Calculated properties

Within r²SCAN+U, ScCrTeO$_{6}$ (No. 163) is found to have an average linear thermal expansion coefficient at room temperature from r2SCAN+U in the full quasi-harmonic approximation of 5.6 ppm/°C, a proportion of the positive part of the thermal expansion coefficient α at room temperature cancelled by phonons with Grüneisen parameter γ < 0, from r2SCAN with a Hubbard U correction of 1 %, a minimum directional thermal expansion coefficient at room temperature (r2SCAN+U) of 4.4 ppm/°C and a highest linear CTE in any direction (r2SCAN+U, 300 K) of 7.5 ppm/°C. Ni$_{2}$Mn$_{3}$O$_{8}$ (No. 12) was studied in r²SCAN+U, where its average linear thermal expansion coefficient at room temperature from r2SCAN+U in the full quasi-harmonic approximation equals 6.6 ppm/°C and its proportion of the positive part of the thermal expansion coefficient α at room temperature cancelled by phonons with Grüneisen parameter γ < 0, from r2SCAN with a Hubbard U correction equals 1 %. Within r²SCAN+U, ilmenite-type MnSnO$_{3}$ is found to have an average linear thermal expansion coefficient at room temperature from r2SCAN+U in the full quasi-harmonic approximation of 7.5 ppm/°C and a proportion of the positive part of the thermal expansion coefficient α at room temperature cancelled by phonons with Grüneisen parameter γ < 0, from r2SCAN with a Hubbard U correction of 0.00 %. alpha-Gd$_{2}$Mo$_{3}$O$_{12}$ was studied in r²SCAN+U+rVV10, where its average linear thermal expansion coefficient at room temperature from r2SCAN+U in the full quasi-harmonic approximation equals 7.0 ppm/°C and its proportion of the positive part of the thermal expansion coefficient α at room temperature cancelled by phonons with Grüneisen parameter γ < 0, from r2SCAN with a Hubbard U correction equals 5 %.